Simulation summary

## LiHfPdIn (F-43m)
r²SCAN results
r2SCAN gap without the coupling: 0.65 eV

## K2HgGeCl6 (R3)
r²SCAN results
r2SCAN gap without the coupling: 1.25 eV

## Ti2CoIrSb2 (Pm)
r²SCAN results
r2SCAN gap without the coupling: 0.99 eV

## Cd4TeSeS2 (I-42m)
r²SCAN results
r2SCAN gap without the coupling: 1.14 eV

## Rb2PdH4 (P42/mnm)
r²SCAN results
r2SCAN gap without the coupling: 3.31 eV

## Cs2La4Cu4S9 (C2/m)
r²SCAN results
r2SCAN gap without the coupling: 0.75 eV

## HgBeTe2 (Pna21)
r²SCAN results
r2SCAN gap without the coupling: 1.46 eV

## C7H5N (phenyl cyanide) (C2/c)
r²SCAN results
r2SCAN gap without the coupling: 3.51 eV